We ran MACE-MPA-0 (machine-learned potential) on ordered Hf₀.₅Ti₂.₅ZrO (I4/mmm) and found that its formation energy is -1.06 eV/atom.
We ran DFT-r2SCAN on InGaTe₃(0 1 0) surface (Cc) (6.4-Å-thick slab) and found that its electron affinity is 4.51 eV.
When ZrNi6Al (P4/mmm) is calculated with MS-PBEl, the density of states within about 0.4 eV of the Fermi level is 0.673 states/eV per atom.
We ran DFT-HSE06 on InGa3AlP5 (Cm) and found that its calculated band gap is 2.14 eV.